Calculated properties

* monoclinic GeSiC (C2/m), (010) surface, t_film = 5.1 Å: r2SCAN meta-GGA density of states within about 0.2 eV of the Fermi level 0.396 states/eV per atom
* rhombohedral InGaNSb (R3m): r2SCAN meta-GGA density of states within about 0.2 eV of the Fermi level 0.149 states/eV per atom
* cubic Pd (Fm-3m), (001) surface, t_film = 7.8 Å: DFT-LDA density of states within about 0.2 eV of the Fermi level 2.190 states/eV per atom
* CsCl-type RuAl, (110) surface, t_film = 10.5 Å: r2SCAN meta-GGA density of states within about 0.2 eV of the Fermi level 0.903 states/eV per atom
* Ta2O5, (010) film, about 13 Å thick, with Se for the outermost O: GGA-PBE density of states within about 0.2 eV of the Fermi level 0.387 states/eV per atom
* CrFe2 (P-3m1): vdW-DF density of states within about 0.2 eV of the Fermi level 0.977 states/eV per atom, mean Fermi velocity 3.478 10⁵ m/s, spin polarisation near the Fermi level 15.10 %, largest spin moment on one atom 1.953 μB
* VSi2, slab model of the (0001) surface, thickness ≈ 11 Å, Mo substituted for the outermost V: GGA-PBE (remark: doubtful) density of states within about 0.2 eV of the Fermi level 0.573 states/eV per atom
* cubic LiBeIrCu (F-43m), (110) surface, t_film = 5.9 Å: r2SCAN meta-GGA density of states within about 0.2 eV of the Fermi level 0.396 states/eV per atom